Calculated properties

r²SCAN predicts that Lu2ZrN3 [#164] (keeping the Y2ZrN3 lattice) has a ρ(300 K) of 29.7 micro-ohm cm.
GGA-PBEsol predicts that ZrCuGa [#187] has a ρ(300 K) of 31.3 micro-ohm cm.
r²SCAN gives Y2Cu2In [#71] a ρ(300 K) of 38.5 micro-ohm cm.
r²SCAN predicts that Hf2Ti3NbN6 [#187] has a ρ(300 K) of 54.1 micro-ohm cm.